r2SCAN+rVV10 with HSE06 band edges predicts that a Fm-3m Co₂FeAl(100) contact to Pnnm calcium chloride (010) (remark: this method failed a lab check: a barrier's change between two metals on one substrate) has an electron barrier height of 2.74 eV and a hole barrier height of 4.31 eV. r2SCAN+rVV10 with HSE06 band edges predicts that a Fm-3m nickel disilicide (110) contact to F-43m aluminum antimonide (110) (remark: this method failed a lab check: a barrier's change between two metals on one substrate) has an electron barrier height of 0.999 eV and a hole barrier height of 0.555 eV. r2SCAN+rVV10 with HSE06 band edges gives Pnma Ni2Si(100) on R-3m BaTiF6(10-10) (remark: this method failed a lab check: a barrier's change between two metals on one substrate) an electron barrier height of 0.588 eV and a hole barrier height of 6.05 eV. r2SCAN+rVV10 with HSE06 band edges gives a P6₃/mmc carbon(0001) contact to P4/nmm lanthanum fluorosulfide (001) (remark: this method failed a lab check: a barrier's change between two metals on one substrate) an electron barrier height of 0.152 eV and a hole barrier height of 2.20 eV. r2SCAN+rVV10 with HSE06 band edges gives a Cmcm titanium disilicide (010) contact to I4/mmm tin(IV) fluoride (001) (remark: this method failed a lab check: a barrier's change between two metals on one substrate) an electron barrier height of 0.153 eV and a hole barrier height of 5.39 eV. r2SCAN+rVV10 with HSE06 band edges gives nickel(001) in contact with calcium stannate (001) an electron barrier height of 0.847 eV. r2SCAN+rVV10 with HSE06 band edges predicts that a Fm-3m titanium nitride (100) contact to R-3m RbErO₂(0001) (remark: this method failed a lab check: a barrier's change between two metals on one substrate; 4f levels left out) has an electron barrier height of 4.34 eV and a hole barrier height of 0.753 eV. r2SCAN+rVV10 with HSE06 band edges gives a Pnma titanium monosilicide (001) contact to C2/m indium disilicate (110) (remark: this method failed a lab check: a barrier's change between two metals on one substrate) an electron barrier height of 0.544 eV and a hole barrier height of 4.23 eV. r2SCAN+rVV10 with HSE06 band edges gives I4/mcm Pt3Ge(101) on P42/mnm SnO2(101) (remark: this method failed a lab check: a barrier's change between two metals on one substrate) an electron barrier height of 0.453 eV and a hole barrier height of 2.40 eV. r2SCAN+rVV10 with HSE06 band edges predicts that Cmcm FeAl6(001) on P63mc AlN(10-10) (remark: this method failed a lab check: a barrier's change between two metals on one substrate) has an electron barrier height of 2.39 eV and a hole barrier height of 3.26 eV. r2SCAN with HSE06 band edges gives the titanium digermanide/indium phosphide (001) interface (remark: this method failed a lab check: a barrier's change between two contacts on one III–V crystal; this method failed a lab check: a barrier's change between two nitrides or other such compounds on Si or Ge) an electron barrier height of 0.314 eV and a hole barrier height of 1.02 eV. r2SCAN+rVV10 with HSE06 band edges gives a Fm-3m aluminum(100) contact to Pmc2₁ AlInN₂(010) [wurtzite (10-10)] (remark: this method failed a lab check: a barrier's change between two metals on one substrate) an electron barrier height of 0.421 eV and a hole barrier height of 2.09 eV. r2SCAN with HSE06 band edges gives the cobalt disilicide/cadmium selenide (000-1) interface (remark: this method failed a lab check: a barrier's change between two contacts on one III–V crystal; this method failed a lab check: a barrier's change between two nitrides or other such compounds on Si or Ge) an electron barrier height of -0.167 eV and a hole barrier height of 1.58 eV. r2SCAN+rVV10 with HSE06 band edges gives a P6/mmm tantalum diboride (10-11) contact to F-43m zinc sulfide (110) (remark: this method failed a lab check: a barrier's change between two metals on one substrate) an electron barrier height of 1.21 eV and a hole barrier height of 2.20 eV. r2SCAN with HSE06 band edges gives the palladium silicide/boron phosphide (001) interface (remark: this method failed a lab check: a barrier's change between two contacts on one III–V crystal; this method failed a lab check: a barrier's change between two nitrides or other such compounds on Si or Ge) an electron barrier height of 1.45 eV and a hole barrier height of 0.496 eV. r2SCAN+rVV10 with HSE06 band edges predicts that a Fm-3m platinum(110) contact to P-3m1 magnesium antimonide (10-11) (remark: this method failed a lab check: a barrier's change between two metals on one substrate) has an electron barrier height of 0.183 eV and a hole barrier height of 0.334 eV.